## Cd$_{3}$Zn$_{4}$S$_{4}$Se$_{3}$ (R3m)
HSE06 results
lattice constant a: 4.046 Å
lattice constant c: 70.03 Å

## Sc$_{4}$PSeS$_{2}$ (Imma)
PET-MAD-S 1.6 (machine-learned potential) results
volume: 18.7 Å³/atom

## SnGe5 (P3m1), neutral Ge vacancy (site 3 of 10), 48-atom cell, Sn-rich
r2SCAN results
remark: doubtful: a label or description may not fit the structure that was computed
formation energy: 1.52 eV

## YbAl3 (Pm-3m), (311) surface, 7.6 Å film
PBEsol results
work function: 3.53 eV

## Ti3InAl2 (P4/mmm), (110) surface, 4.0 Å film
HSE06 results
density of states within about 0.2 eV of the Fermi level: 1.202 states/eV per atom

## Hf$_{2}$MoO$_{6}$ (C2/m)
HSE06 results
remark: doubtful: the cell's symmetry or starting geometry may have kept it from a lower structure
computed widest gap near the Fermi level: 1.060 eV

## Cr$_{2}$Rh$_{3}$ (I4/mmm)
r2SCAN results
density of states within about 0.2 eV of the Fermi level: 0.905 states/eV per atom

## Mg$_{4}$In$_{3}$ (P6$_{3}$/m)
PET-OMat-S (machine-learned potential) results
volume: 23.7 Å³/atom

## TaVO$_{5}$(100) slab (P4/n), 3.4 Å thick film
PBEsol results
remark: doubtful: the cell's symmetry or starting geometry may have kept it from a lower structure
electron affinity: 6.02 eV

## Y$_{2}$RhGa$_{3}$(10-10) slab (P6$_{3}$/mmc), 4.7 Å thick film
vdW-DF2 results
remark: doubtful: it includes the strain energy of another functional's geometry
surface energy: 0.75 J/m2

## In$_{3}$Bi$_{3}$Te$_{5}$Se (Cm)
LDA results
remark: doubtful: it includes the strain energy of another functional's geometry
energy of mixing from InBiTe2 and InBiSe2 in the R3m structure: 8.771 meV/atom

## BaCaSrFeO6 (I-4)
PBEsol results
remark: doubtful: the reference from which the result counts may be unsound
energy of mixing from Ba2SrFeO6 and Ca2SrFeO6 in the I4/m structure: 12.27 meV/atom

## Ti$_{8}$C$_{5}$ (R-3m), Cl$_\text{C}$ (site 2 of 3), substitution level 1/10
PBEsol results
density of states within about 0.4 eV of the Fermi level: 0.476 states/eV per atom

## Ir$_{2}$PdZn$_{4}$ (I4/mmm), Ag$_\text{Pd}$, substitution level 1/4
HISS results
density of states within about 0.4 eV of the Fermi level: 0.174 states/eV per atom

## Fe$_{2}$Pd$_{8}$Au(001) slab (C2/m), 11.8 Å thick film
r2SCAN results
density of states within about 0.2 eV of the Fermi level: 0.592 states/eV per atom
spin polarisation near the Fermi level: -52.57 %
largest spin moment on one atom: 3.625 μB

## ScClI2 (C2/m), sheet, 2 layers
BEEF-vdW results
computed smallest direct gap: 2.204 eV

## Mg3La4Co2 (P2/m), (110) surface, 9.9 Å film
PBEsol results
density of states within about 0.2 eV of the Fermi level: 0.969 states/eV per atom

## Pd3AsSe (C2/m), (001) surface, 12.8 Å film
PBEsol results
surface energy: 0.58 J/m2

## TiTa$_{2}$VC$_{3}$ (R3m), neutral vanadium on the Ta site (site 2 of 2), relative to the pure elements, supercell of 28 atoms
r²SCAN+D3(BJ)-ATM+SOC results
remark: doubtful: it includes the strain energy of another functional's geometry
formation energy: 0.48 eV

## Sc$_{4}$PtCu$_{2}$Ga (R-3m)
HSE06 results
remark: doubtful: it includes the strain energy of another functional's geometry
formation energy: -0.72 eV/atom

## CoSn2 (I4/mcm), Ru substituting for Co, 1 in 8
OFR2 results
density of states within about 0.4 eV of the Fermi level: 0.570 states/eV per atom

## V$_{4}$Rh$_{4}$Co (I4/mmm), Pd$_\text{Rh}$, substitution level 1/12
PBEsol results
density of states within about 0.4 eV of the Fermi level: 1.103 states/eV per atom

## Yb4Os7Ge6 (Im-3m), La substituting for Yb, 1 in 8
PBEsol results
density of states within about 0.4 eV of the Fermi level: 1.832 states/eV per atom

## Sc$_{2}$SbSe (R-3m)
HSE06 results
remark: doubtful: it includes the strain energy of another functional's geometry
formation energy: -1.43 eV/atom